crystal; case; theory; remark; result
CH₃C(C)N adsorbate on Co(0001); -; RPBE//rev-vdW-DF2; the same calculation in rev-vdW-DF2 missed its lab check; formation energy referenced to gas-phase CH₄, NH₃ and H₂ 4.85 eV
gaseous CoCl(PMe3); name: chloro(trimethylphosphine)cobalt; ωB97M-V//ωB97X-D3(BJ); not checked against measurements; adiabatic ionization energy 7.06 eV
a-SiO₂ (4.1 OH/nm²); "MoO2Br2 adsorbed on a full inhibitor layer of acetic acid (bound by AcOH + OH* → C2H3O2* + H2O; 3.4 per nm²), less one molecule per cell,, lateral cell area: 1.45 nm²"; rev-vdW-DF2//r2SCAN+rVV10; "not checked against measurements; one patch of a glass that a learned potential made; the slab has a lower form"; adsorption energy of the intact molecule, negative when bound -0.63 eV
pair of neutral Cl and Co atoms in vacuum; lowest-lying state found, classical elastic scattering, repulsive part of the interaction, vs. relative kinetic energy; scalar-relativistic CCSD(T); not checked against measurements; "diffusion cross section at 100 eV 2.93 Å²; diffusion cross section at 300 eV 1.77 Å²; diffusion cross section at 1000 eV 0.935 Å²; diffusion cross section at 3000 eV 0.441 Å²"